* H-terminated Si(110), reaction GaCH3(g) + H* → GaH(CH3)* (insertion in a surface bond) at a surface Si atom, 1.25 nm² cell: HSE06-D3(BJ)//r2SCAN+rVV10 (remark: its k-points omit Γ, so the gap may be too wide) calculated gap of the thin slab with its surface states (before the step) 2.51 eV, highest occupied level of the slab (before the step, relative to vacuum) -5.53 eV, lowest unoccupied level of the slab (before the step, relative to vacuum) -3.02 eV, calculated gap of the thin slab with its surface states (at the transition state) 1.98 eV, calculated gap of the thin slab with its surface states (with the products adsorbed) 2.44 eV
* wurtzite ZnO (space group P63mc), interstitial N, net spin 1 μB at charge +2 and 2 μB at charge +1, in a metastable form at charge +2: HISS (remark: one charge is never the lowest (negative U); from an extrapolated curve; such values missed their lab check) relaxation energy (charge +2, from the geometry of charge +1) 1.36 eV, Huang Rhys factor (charge +2, from the geometry of charge +1) 49
* Cl atom loss from gas-phase InCl(PH3)⁻ to give In(PH3)⁻: ωB97M-V//ωB97X-D3(BJ) (remark: not checked against measurements) dissociation energy at 0 K 4.63 eV
* Pca2₁ HfO2 with 6.25% Sc on cation sites, compensated by vacancies on 1.56% of O sites, (001) film at 0% biaxial strain, one quasi-random Hf30Sc2O63 cell, single domain, axis 1 the long one and 3 along the polarization as counted from fluorite: GGA-PBEsol (remark: not checked against measurements) elastic constant C11 378 GPa, elastic constant C22 386 GPa, elastic constant C33 387 GPa, elastic constant C23 130 GPa, elastic constant C13 118 GPa, elastic constant C12 149 GPa
* monoclinic hafnium(IV) oxide, Cr interstitial defect: r2SCAN with HSE06 band edges (remark: a lower state may be missing; an unsure finite-size correction) zero phonon line (electron capture at charge +3) 3.52 eV, relaxation energy (electron capture at charge +3) 1.40 eV, mean phonon energy (electron capture at charge +3) 55 meV, lower bound on the Huang Rhys factor (electron capture at charge +3) 25.7, classical barrier to nonradiative capture (electron capture at charge +3) 0.80 eV, emission width at 300 K (electron capture at charge +3) 0.74 eV
* SnO2 (P42/mnm) heavily doped with Nb to 1.1×10²¹ cm⁻³ (4.17% substitution of Sn), periodic array of neutral dopants, at the undoped r2SCAN lattice, no spin-orbit coupling: TASK on r2SCAN geometries (remark: not checked against measurements; dopant states pin the Fermi level, so the carrier count is an estimate) Fermi level above the conduction band edge 0.259 eV
* cubic elemental tantalum (Ta) (space group Im-3m, no. 229), under a constant hydrostatic tension of 2 GPa, in tension along [111], other stresses relaxed, stress and strain counted from the hydrostatic state: r²SCAN (remark: the structure may change to another form before the highest stress; past the first instability in r2SCAN) transverse strain (along [1-10], at 35% tensile strain) -8.2 %, transverse strain (along [1-10], at 37.5% tensile strain) -8.6 %, transverse strain (along [1-10], at 40% tensile strain) -9.1 %, transverse strain (along [1-10], at 42.5% tensile strain) -9.7 %
* amorphous Al2O3 with 7.2 OH per nm², H2 adsorbed on a full inhibitor layer of chlorotrimethylsilane (bound by SiMe3Cl + H* → SiC3H9* + HCl; 2.7 per nm²), 1.11 nm² cell: r2SCAN+rVV10 (remark: this method missed its lab check on layers' densities and losses; one patch of a glass that a learned potential made; the slab has a lower form) molecular adsorption energy (negative if bound) -0.07 eV